Simulation summary

Task: estimate the r2SCAN+rVV10 result for Fm-3m Ag(100) on a P-43n Ag3PO4(110) substrate.
Answer: shortest distance across 2.34 Å and interface dipole -1.03 eV

Q: What does r2SCAN+rVV10 give for Fm-3m Al(110) on P31c Si3N4(10-10)?
A: The shortest distance across is 1.82 Å and the interface dipole is -0.155 eV.